DFT-r2SCAN predicts that Ba2Au3GaAl4 (space group #115) has a reflectivity for light of wavelength 450 nm of 50 %, a reflectivity for light of wavelength 550 nm of 62 %, a reflectivity for light of wavelength 633 nm of 63 % and a reflectivity for light of wavelength 650 nm of 64 %.